Calculated properties

Task: estimate the r2SCAN ΔSCF on r2SCAN+rVV10 geometries result for a Si atom (bonded to 4 O, and to O of the surface) of intact adsorbed Si(OEt)4 on amorphous HfO<sub>2</sub> surface with OH at an areal density of 6.7 nm⁻² (areal coverage of 0.84 per square nanometer) (remark: its lab check passed, but had no case like this; one small patch, and a learned potential made the glass; a bond of the surface opens).
Answer: Si 2p3/2 XPS binding energy referred to the vacuum level of the surface before adsorption and calibrated to a single measured peak 107.60 eV

Task: estimate the PBEsol ΔSCF on r2SCAN+rVV10 geometries result for a Si atom (in C3H9Si; bonded to 3 C, and to N of the surface) of the adsorbed product of the step SiMe3(NMe2) → SiMe3* + NMe2* on bare, unpassivated (10-10) AlN (areal coverage of 1.08 per square nanometer) (remark: its lab check passed, but had no case like this; the product may have lower forms).
Answer: Si 2p3/2 XPS binding energy referred to the vacuum level of the surface before adsorption and calibrated to a single measured peak 105.72 eV

Q: What does r2SCAN ΔSCF on r2SCAN+rVV10 geometries give for a Si atom (in ClH2Si; bonded to 2 H and Cl, and to N of the surface) of the adsorbed product of the step N-H* + SiH2Cl2 → N-SiH2Cl* + HCl on β-Si<sub>3</sub>N<sub>4</sub>(0001) surface with 6.0 NH<sub>2</sub> and 6.0 NH groups per nm² (areal coverage of 0.67 per square nanometer) (remark: its lab check passed, but had no case like this; the product may have lower forms)?
A: The Si 2p3/2 XPS binding energy referred to the vacuum level of the surface before adsorption and calibrated to a single measured peak is 105.92 eV, the Si 2p3/2 relative binding energy (substrate line set to zero) is 1.25 eV, the initial-state term of ΔE<sub>B</sub>(Si 2p3/2) relative to the substrate line is 0.76 eV and the relaxation contribution to the Si 2p3/2 chemical shift with respect to the substrate peak is 0.49 eV.

Task: estimate the r2SCAN ΔSCF on r2SCAN+rVV10 geometries result for a surface Si atom (bonded to 3 Si, and to O of the adsorbate; 0.4 Å below the adsorbate-free surface's top heavy atom) beside intact adsorbed Cr(CO)6 on bare Si(100), with buckled dimers (p(2×2)) (coverage 0.85 per nm²) (remark: its lab check passed, but had no case like this; less sure, as electrons probably drifted into a level that the hole pulls down).
Answer: Si 2p3/2 XPS binding energy referred to the vacuum level of the surface before adsorption and calibrated to a single measured peak 105.31 eV, Si 2p3/2 relative binding energy (substrate line set to zero) 1.07 eV and relaxation contribution to the Si 2p3/2 chemical shift with respect to the substrate peak 0.07 eV